DFT results

IrAsP (P21/c, no. 14) / HSE06+SOC / undoped Seebeck coefficient (600 K) 639 μV/K / undoped Seebeck coefficient (900 K) 465 μV/K
Ba3In2P4 (C2/c) / HSE06+SOC / undoped Seebeck coefficient (best conducting, 900 K) 536 μV/K / undoped Seebeck coefficient (second, 900 K) -462 μV/K / undoped Seebeck coefficient (third, 900 K) 5 μV/K
TaAg3Te2Se2 (Cmm2, no. 35) / r2SCAN+SOC / undoped Seebeck coefficient (900 K) 438 μV/K
SrAg2GeSeS3 (P1) / r2SCAN+SOC (remark: The undoped crystal's own electrons and holes change the coefficient by 10 μV/K or more up to 10¹⁸ per cm³ at 900 K, and the second set's often at heavier doping and lower temperature too. Those values hang on the gap, and on giving electrons and holes the same relaxation time. r2SCAN usually makes a gap too narrow. HSE06 gives these bands a gap of 1.25 eV) / undoped Seebeck coefficient (600 K) -148 μV/K / undoped Seebeck coefficient (900 K) -86 μV/K
tantalum trisulfide (P21/m, no. 11) / r2SCAN+SOC (remark: The undoped crystal's own electrons and holes change the coefficient by 10 μV/K or more up to 10¹⁹ per cm³ at 300 K, up to 10²⁰ at 600 K and up to 10²⁰ at 900 K, and the second set's often at heavier doping and lower temperature too. Those values, of which some even have their sign reversed, hang on the gap, and on giving electrons and holes the same relaxation time. r2SCAN usually makes a gap too narrow. HSE06 gives these bands a gap of 0.49 eV) / undoped Seebeck coefficient (best conducting, 300 K) -118 μV/K / undoped Seebeck coefficient (best conducting, 600 K) -100 μV/K / undoped Seebeck coefficient (best conducting, 900 K) -94 μV/K / undoped Seebeck coefficient (second, 300 K) 279 μV/K / undoped Seebeck coefficient (second, 600 K) 164 μV/K / undoped Seebeck coefficient (second, 900 K) 117 μV/K
Bi4Sr3BaO12 (P1, no. 1) / HSE06+SOC / undoped Seebeck coefficient (best conducting, 600 K) -231 μV/K / undoped Seebeck coefficient (best conducting, 900 K) -194 μV/K / undoped Seebeck coefficient (second, 600 K) -263 μV/K / undoped Seebeck coefficient (second, 900 K) -168 μV/K / undoped Seebeck coefficient (third, 600 K) -559 μV/K / undoped Seebeck coefficient (third, 900 K) -320 μV/K
ZnMg2P2 (P3m1, no. 156) / HSE06+SOC / undoped Seebeck coefficient (a, 900 K) -678 μV/K / undoped Seebeck coefficient (c, 900 K) -69 μV/K
Cu2AgSbS4 (I-42m, no. 121) / r2SCAN+SOC (remark: The undoped crystal's own electrons and holes change the coefficient by 10 μV/K or more up to 10¹⁹ per cm³ at 300 K, up to 10²⁰ at 600 K and up to 10²⁰ at 900 K, and the second set's often at heavier doping and lower temperature too. Those values, of which some even have their sign reversed, hang on the gap, and on giving electrons and holes the same relaxation time. r2SCAN usually makes a gap too narrow. HSE06 gives these bands a gap of 0.72 eV) / undoped Seebeck coefficient (300 K) -55 μV/K / undoped Seebeck coefficient (600 K) -40 μV/K / undoped Seebeck coefficient (900 K) -6 μV/K
PdErP (Pnma, no. 62) / r2SCAN+SOC (remark: The undoped crystal's own electrons and holes change the coefficient by 10 μV/K or more up to 10¹⁹ per cm³ at 300 K, up to 10²⁰ at 600 K and up to 10²⁰ at 900 K, and the second set's often at heavier doping and lower temperature too. Those values, of which some even have their sign reversed, hang on the overlap, and on giving electrons and holes the same relaxation time. r2SCAN can close a real gap. In the DFT code and without spin-orbit coupling, HSE06 gives these bands no gap) / undoped Seebeck coefficient (a, 300 K) -146 μV/K / undoped Seebeck coefficient (a, 600 K) -140 μV/K / undoped Seebeck coefficient (a, 900 K) -129 μV/K / undoped Seebeck coefficient (b, 300 K) -5 μV/K / undoped Seebeck coefficient (b, 600 K) -1 μV/K / undoped Seebeck coefficient (b, 900 K) -6 μV/K
RbMo3Se3 (P63/m) / HSE06+SOC / undoped Seebeck coefficient (300 K) -1 μV/K / undoped Seebeck coefficient (600 K) -3 μV/K / undoped Seebeck coefficient (900 K) -4 μV/K
GaInZnTe4 (I-4, no. 82) / r2SCAN+SOC / undoped Seebeck coefficient (a, 600 K) -411 μV/K / undoped Seebeck coefficient (a, 900 K) -307 μV/K / undoped Seebeck coefficient (c, 600 K) -231 μV/K / undoped Seebeck coefficient (c, 900 K) -72 μV/K
BiSbTe (Pnma, no. 62) / r2SCAN+SOC (remark: The undoped crystal's own electrons and holes change the coefficient by 10 μV/K or more up to 10²⁰ per cm³ at 300 K, up to 10²⁰ at 600 K and up to 10²¹ at 900 K, and the second set's often at heavier doping and lower temperature too. Those values, of which some even have their sign reversed, hang on the overlap, and on giving electrons and holes the same relaxation time. r2SCAN can close a real gap. HSE06 gives these bands no gap) / undoped Seebeck coefficient (300 K) -6 μV/K / undoped Seebeck coefficient (600 K) -21 μV/K / undoped Seebeck coefficient (900 K) -41 μV/K
Ag2CdSnS4 (Pc) / r2SCAN+SOC (remark: The undoped crystal's own electrons and holes change the coefficient by 10 μV/K or more up to 10¹⁸ per cm³ at 900 K, and the second set's often at heavier doping and lower temperature too. Those values hang on the gap, and on giving electrons and holes the same relaxation time. r2SCAN usually makes a gap too narrow. HSE06 gives these bands a gap of 1.59 eV) / undoped Seebeck coefficient (600 K) -627 μV/K / undoped Seebeck coefficient (900 K) -423 μV/K
CBTS (P3121, no. 152) / HSE06+SOC / undoped Seebeck coefficient (900 K) -636 μV/K
Bi4Ba7O (C2/m, no. 12) / r2SCAN+SOC (remark: The undoped crystal's own electrons and holes change the coefficient by 10 μV/K or more up to 10¹⁸ per cm³ at 600 K and up to 10¹⁹ at 900 K, and the second set's often at heavier doping and lower temperature too. Those values, of which some even have their sign reversed, hang on the gap, and on giving electrons and holes the same relaxation time. r2SCAN usually makes a gap too narrow. HSE06 gives these bands a gap of 1.09 eV) / undoped Seebeck coefficient (600 K) -528 μV/K / undoped Seebeck coefficient (900 K) -414 μV/K
SnGa4Sb2Te (I-42m, no. 121) / HSE06+SOC / undoped Seebeck coefficient (600 K) -376 μV/K / undoped Seebeck coefficient (900 K) -268 μV/K